crystal & space group & case & functional & result \\
\hline
monoclinic Tl$_2$UGeSe$_4$ & P2/m, no. 10 & - & r2SCAN+rVV10 & germanium 4s occupation number per atom 1.9; VBM-referenced center of mass of the occupied Ge 4s partial DOS -6.79 eV; germanium 4p occupation number per atom 1.8; selenium 4p occupation number per atom 4.4; VBM-referenced center of mass of the occupied Se 4p partial DOS -2.74 eV \\
tetragonal Ti$_5$B$_2$Sb & I4/mcm, no. 140 & - & r2SCAN & ρλ figure of merit along the worst transport axis 20.9 ×10⁻¹⁶ Ω m²; current spin polarisation P 23 % \\
tetragonal Hf$_4$AlAs & I422, no. 97 & - & r2SCAN & arsenic 4p occupation number per atom 3.6; arsenic 4p band centre (filled states only, Fermi level at zero) -4.47 eV \\
monoclinic KLuAgTe$_3$ & P2$_1$/m, no. 11 & - & r2SCAN+rVV10 & mean atoms-in-molecules (AIM) basin volume for K 22.1 Å3; mean atoms-in-molecules (AIM) basin volume for Ag 21.2 Å3; mean atoms-in-molecules (AIM) basin volume for Lu 15.5 Å3; mean atoms-in-molecules (AIM) basin volume for Te 44.4 Å3 \\
rhombohedral BaCa$_2$Al$_9$ & R$\bar{3}$m, no. 166 & - & r2SCAN & shear modulus μ 34.4 GPa; Young's modulus E 86.5 GPa; Poisson's coefficient ν 0.26; density 2.98 g/cm³; bulk modulus −V(∂P/∂V) 59.4 GPa; universal anisotropy index A^U 0.22 \\
CH3EuO7S & P43 & - & r2SCAN+rVV10 & ratio of bulk modulus to shear modulus 2.04; speed of longitudinal sound waves 5.20 km/s; transverse speed of sound 2.84 km/s; mean acoustic wave velocity 3.16 km/s; Θ$_D$ 430 K; theoretical minimum κ$_L$ 1.3 W m-1 K-1 \\
tau-Hf$_3$Ni$_{20}$B$_6$ & - & - & r2SCAN & Re(ε) at 633 nm -2.9; absorptive part ε$_2$ of the complex permittivity for 633 nm light 23 \\
SrUO2N & I4/mcm & - & r2SCAN & modulus of the U atomic spin moment with SO coupling 0.87 μB \\
monoclinic RbLiHgBr$_4$ & P2$_1$/m, no. 11 & - & r2SCAN+rVV10 shifted to the HSE06 gap & static refractive index n(0) 1.88; high-frequency relative permittivity 3.55; n(589 nm) 1.95; long-wavelength refractive-index anisotropy 0.156; optical birefringence at 589 nm 0.184; Abbe number 16 \\
C10H8O4N6 & P-1 & - & HSE06 & calculated bandgap 3.71 eV \\
rhombohedral Li$_7$NpO$_6$ & R3, no. 146 & - & r2SCAN+U & neptunium 6d occupation number per atom 1.7; VBM-referenced center of mass of the occupied Np 6d partial DOS -3.98 eV; neptunium 5f occupation number per atom 3.6; VBM-referenced center of mass of the occupied Np 5f partial DOS -1.61 eV; oxygen 2p occupation number per atom 5.1; VBM-referenced center of mass of the occupied O 2p partial DOS -2.87 eV \\
monoclinic Hg$_3$Se$_2$S & Cc, no. 9 & - & HSE06 & calculated bandgap 0.00 eV \\
CaIrZn & Imma & - & r2SCAN & mean atoms-in-molecules (AIM) basin volume for Ca 12.8 Å3; mean atoms-in-molecules (AIM) basin volume for Ir 25.1 Å3; mean atoms-in-molecules (AIM) basin volume for Zn 15.6 Å3 \\
monoclinic CuMgGe$_2$O$_6$ & C2/c, no. 15 & - & r2SCAN shifted to the HSE06 gap & static refractive index n(0) 1.79; high-frequency relative permittivity 3.20; n(589 nm) 1.82; long-wavelength refractive-index anisotropy 0.062; optical birefringence at 589 nm 0.069; Abbe number 39 \\
Sr3In6Sn5 & Pmmn & 119Sn Mössbauer spectrum & r2SCAN & mean IS (vs. CaSnO$_3$ or SnO$_2$) 2.27 mm/s \\
RaPtCl5 & C2/c & - & r2SCAN+rVV10 & distance between the nearest platinum and chlorine atoms 2.31 angstrom; distance between the nearest radium and chlorine atoms 3.25 angstrom \\